First-principles data

Crystal; Case; Functional; Remark; Initial-state Ga 1s binding-energy shift (relative to its element's mean in the defect-free film) [eV]; Initial-state Ga 1s binding-energy shift (relative to the same atom without the defect) [eV]
amorphous Ga2O3; "Ga atom (with a share of the trapped electrons; neighbours O at 1.92, 1.95 and 1.97 Å; H at 1.95 Å; nearest metal Ga at 2.48 Å; 1.46 Å from the defect) at an O vacancy holding one H (charge -1; as H on metal; the missing O was bonded to 3 Ga; nearest metals Ga at 1.5 Å, Ga at 1.8 Å, Ga at 2.2 Å, Ga at 3.3 Å and Ga at 3.4 Å)"; r2SCAN; "not checked against measurements; a learned potential made the glass; metals trap two of the electrons; without the cell's charged background, about 0.2 eV higher per unit of positive charge; with the core hole its sign may differ"; 0.03; -0.23
amorphous Ga-Zn oxide (Ga:Zn = 1:1); "Ga atom (bonded to 5 O; 2.62 Å from the defect) at interstitial H (charge +1; as a hydroxyl; nearest metals Zn at 2.3 Å, Ga at 2.3 Å, Zn at 2.4 Å, Ga at 2.6 Å and Ga at 2.6 Å)"; r2SCAN; "not checked against measurements; a learned potential made the glass; without the cell's charged background, about 0.2 eV higher per unit of positive charge; with the core hole its sign may differ"; 0.15; 0.07
amorphous Ga-Zn-O with Ga:Zn = 5:1; "Ga atom (bonded to 5 O; 2.34 Å from the defect) at interstitial H (charge +1; as a hydroxyl; nearest metals Ga at 2.3 Å, Ga at 2.4 Å, Ga at 2.5 Å, Ga at 2.6 Å and Ga at 3.4 Å)"; r2SCAN; "not checked against measurements; a learned potential made the glass; includes a lasting rearrangement of the glass; without the cell's charged background, about 0.2 eV higher per unit of positive charge; with the core hole its sign may differ"; 0.60; 0.22